Computed values

When 2H-TaS2 (P63/mmc) is calculated with SCAN, the density of states within about 0.2 eV of the Fermi level is 0.723 states/eV per atom. When a thin film exposing the (100) face of SnNa3 (with a thickness of about 10 Å) is calculated with PW91, the density of states within about 0.2 eV of the Fermi level is 0.585 states/eV per atom.